| Formula | Space group | Case | Method | Remark | ΔE_sub [eV] |
|---|---|---|---|---|---|
| ordered Sn0.5Ge0.5 | P3m1 | manganese at the tin position (site 3 of 4), 1 in 16 | rev-vdW-DF2 | doubtful: it includes the strain energy of another functional's geometry | 1.3 |
| pyrophanite (MnTiO3) | R-3 | Sb substituting for Ti, 1 in 8 | DFT-PBEsol | doubtful | 6.6 |
| metallic silver | - | substitutional palladium, 1 in 27 | DFT-PBEsol | doubtful | -0.4 |
| TaW5Mo2 | Pm | iron at the tungsten position (next to 2 Mo and 6 W), 1 in 20 | PET-OMat-S (machine-learned potential) | - | 1.0 |
| Cs2PdI6 | Fm-3m | iridium at the palladium position, 1 in 4 | MACE-MPA-0 (machine-learned potential) | - | 0.3 |
| PtPdGeSi | P21/m | gallium at the germanium position, 1 in 8 | DFT-PBE | doubtful: it includes the strain energy of another functional's geometry | -0.6 |
| GST-124 | R3m | bismuth at the antimony position (site 2 of 2), 1 in 8 | DFT (LDA) | doubtful: it includes the strain energy of another functional's geometry | -0.2 |
| WMoTe4 | P-6m2 | Cl substituting for Te (next to 3 Mo), 1 in 16 | MS2 | doubtful: it includes the strain energy of another functional's geometry | 0.2 |
| silver aluminium diselenide | I212121 | mercury at the silver position, under -1.5% of biaxial strain in the (100) plane, 1 in 8 | PET-MAD-S 1.6 (machine-learned potential) | - | 0.7 |
| Ga3Al3P5As | P1 | lead at the aluminum position (next to 2 As and 2 P), 1 in 6 | DFT-PBE | doubtful | 2.6 |
| 6H-carborundum | P63mc | bismuth at the silicon position (site 1 of 3), 1 in 24 | PET-OMat-S (machine-learned potential) | - | 5.5 |
| HfPtSe3Te | P3m1 | zirconium at the hafnium position, 1 in 4 | DFT-PBE | doubtful: it includes the strain energy of another functional's geometry | 0.0 |
| NaZrAl4 | Pm | mercury at the aluminum position (site 1 of 4), 1 in 16 | PET-OMat-S (machine-learned potential) | - | 0.2 |
| HfTa2Nb2C5 | Cm | B substituting for C (next to 3 Nb and 3 Ta), 1 in 15 | revPBE | doubtful: it includes the strain energy of another functional's geometry | 0.0 |
| antimonic oxide | Cmcm | fluorine at the oxygen position (site 3 of 3), 1 in 30 | PBEsol+D3(BJ) | doubtful: it includes the strain energy of another functional's geometry | 0.0 |
| Si2CGe | Pmm2 | gallium at the silicon position (next to 2 Ge and 2 Si), 1 in 16 | DFT-PBEsol | - | -0.3 |